Computed values

- Mo2ReC2N (space group P6_3/mmc, #194): a learned potential, on a structure that the potential relaxed and DFT didn't V_MLIP (MLIP-relaxed geometry, not DFT-relaxed) 9.98 Å^3/atom, MLIP formation energy (MLIP-relaxed structure, no DFT relaxation) -0.110 eV/atom, energy relative to competing phases from a machine-learning potential, on a geometry optimized with the potential but not with DFT 131 meV atom⁻¹
- AuHg2 (space group Cmcm, #63): a learned potential, on a structure that the potential relaxed and DFT didn't V_MLIP (MLIP-relaxed geometry, not DFT-relaxed) 19.82 Å^3/atom, MLIP formation energy (MLIP-relaxed structure, no DFT relaxation) 0.026 eV/atom, energy relative to competing phases from a machine-learning potential, on a geometry optimized with the potential but not with DFT 42 meV atom⁻¹
- Ta6Ge6As5Se (space group P4mm, #99): a learned potential, on a structure that the potential relaxed and DFT didn't V_MLIP (MLIP-relaxed geometry, not DFT-relaxed) 16.80 Å^3/atom, MLIP formation energy (MLIP-relaxed structure, no DFT relaxation) -0.440 eV/atom, energy relative to competing phases from a machine-learning potential, on a geometry optimized with the potential but not with DFT 44 meV atom⁻¹
- W2IrB6 (space group Cmcm, #63): a learned potential, on a structure that the potential relaxed and DFT didn't V_MLIP (MLIP-relaxed geometry, not DFT-relaxed) 9.28 Å^3/atom, MLIP formation energy (MLIP-relaxed structure, no DFT relaxation) -0.293 eV/atom, energy relative to competing phases from a machine-learning potential, on a geometry optimized with the potential but not with DFT -18 meV atom⁻¹
- ScCoB2 (space group Cmcm, #63): a learned potential, on a structure that the potential relaxed and DFT didn't V_MLIP (MLIP-relaxed geometry, not DFT-relaxed) 10.03 Å^3/atom, MLIP formation energy (MLIP-relaxed structure, no DFT relaxation) -0.647 eV/atom, energy relative to competing phases from a machine-learning potential, on a geometry optimized with the potential but not with DFT 52 meV atom⁻¹
- PbBi2 (space group P-3m1): a learned potential, on a structure that the potential relaxed and DFT didn't V_MLIP (MLIP-relaxed geometry, not DFT-relaxed) 33.24 Å^3/atom, MLIP formation energy (MLIP-relaxed structure, no DFT relaxation) 0.076 eV/atom, energy relative to competing phases from a machine-learning potential, on a geometry optimized with the potential but not with DFT 76 meV atom⁻¹
- Sc3C2Se (space group P6_3/mmc, #194): a learned potential, on a structure that the potential relaxed and DFT didn't V_MLIP (MLIP-relaxed geometry, not DFT-relaxed) 14.85 Å^3/atom, MLIP formation energy (MLIP-relaxed structure, no DFT relaxation) -0.985 eV/atom, energy relative to competing phases from a machine-learning potential, on a geometry optimized with the potential but not with DFT 142 meV atom⁻¹
- Hf3TiTe2 (space group P4mm): a learned potential, on a structure that the potential relaxed and DFT didn't V_MLIP (MLIP-relaxed geometry, not DFT-relaxed) 23.30 Å^3/atom, MLIP formation energy (MLIP-relaxed structure, no DFT relaxation) -0.584 eV/atom, energy relative to competing phases from a machine-learning potential, on a geometry optimized with the potential but not with DFT 32 meV atom⁻¹